| Compound | Space group | Theory | Electrical resistivity of a square nanowire 8 nm wide at room temperature [μΩ·cm] |
|---|---|---|---|
| SrRh$_{2}$GeSi | I4mm | DFT-PBEsol | 24.2 |
| Ni$_{2}$Po$_{2}$Cl | R-3m | DFT-PBEsol | 30.8 |
| SrAg$_{2}$Ge$_{2}$ | I4/mmm | DFT-PBEsol | 19.6 |
| YCdPb | I4/mmm | DFT-PBEsol | 37.0 |
| Nb$_{2}$C | P-3m1 | DFT-PBEsol | 62.0 |
| LaCd$_{2}$Al$_{2}$ | I4/mmm | DFT-PBEsol | 42.9 |
| YMgHg$_{2}$ | Fm-3m | DFT-PBEsol | 21.6 |
| HfMoTc$_{2}$ | Fm-3m | DFT-PBEsol | 34.6 |